| Compound | Symmetry | Functional | Remark | Total magnetic moment per atom [μB per atom] |
|---|---|---|---|---|
| LaIr$_{2}$ | Fd-3m | DFT-r2SCAN | - | 0.00 |
| YPoSe | Cmcm | r²SCAN+rVV10 | - | 0.00 |
| CsZnBi | P4/nmm | r²SCAN+rVV10 | - | 0.00 |
| ZrFe$_{3}$ | R-3m | DFT-r2SCAN | - | 1.50 |
| pyrite-type germania | - | DFT-r2SCAN | - | 0.00 |
| LiYSe$_{2}$ | R-3m | DFT-r2SCAN | - | 0.00 |
| Sc$_{4}$GaS$_{3}$ | I4/mmm | DFT-r2SCAN | - | 0.00 |
| Mg$_{7}$NiO$_{8}$ | P4/mmm | r²SCAN+U | - | 0.00 |
| CaAc$_{2}$Ge$_{2}$ | P4/mbm | r²SCAN+rVV10 | - | 0.00 |
| CrRu3 | P63/mmc | DFT-r2SCAN | - | 0.20 |
| Sr$_{3}$OsO$_{7}$ | P4/mbm | DFT-r2SCAN | - | 0.00 |
| Ho$_{2}$Ni$_{5}$B$_{4}$ | C2/m | DFT-r2SCAN | 4f moments left out | 0.00 |
| YBiSe3 | R3m | DFT-r2SCAN | - | 0.00 |
| silver bismuth tungstate | C2/m | r²SCANh | - | 0.00 |
| rock-salt BaTe | Fm-3m | DFT-HSE06 | - | 0.00 |
| CaSc$_{4}$Au$_{5}$ | P4/mmm | DFT-r2SCAN | - | 0.00 |
| WRu$_{3}$ | P6$_{3}$/mmc | DFT-r2SCAN | - | 0.00 |
| YbCu3Mn4O12 | Im-3 | r²SCAN+U | - | 0.55 |
| Ba$_{2}$SrTi$_{2}$O$_{7}$ | Fmm2 | DFT-HSE06 | - | 0.00 |
| RbPbIO6 | P6322 | r²SCANh | - | 0.00 |
| SrMgSi | Pnma | DFT-r2SCAN | - | 0.00 |
| MgGa2Te4 | I-4 | r²SCAN+rVV10 | - | 0.00 |
| Ga4GeSb2S | I-42m | r²SCAN+rVV10 | - | 0.00 |
| Pt$_{3}$Ge | I4/mcm | DFT-r2SCAN | - | 0.00 |
| TaNbSe | P4/nmm | vdW-DF-cx | - | 0.00 |
| Na$_{6}$Ge$_{2}$S$_{7}$ | C2/c | DFT-r2SCAN | - | 0.00 |
| LiNpSb$_{2}$ | P4/nmm | DFT-r2SCAN | - | 0.00 |
| Ca$_{2}$Mn$_{3}$O$_{8}$ | C2/m | r²SCAN+U | the magnetic order is undecided | 0.69 |
| Ac$_{2}$AuO$_{2}$ | I4/mmm | DFT-r2SCAN | - | 0.00 |
| NiMn$_{2}$Ti$_{3}$(PO$_{4}$)$_{6}$ | R3 | r²SCAN+U | the magnetic order is undecided | 0.33 |
| Ag4Au3 | Immm | revTPSS | - | 0.00 |
| Na$_{6}$Ni$_{3}$MnSb$_{2}$O$_{12}$ | P2 | r²SCAN+U | the magnetic order is undecided | 0.12 |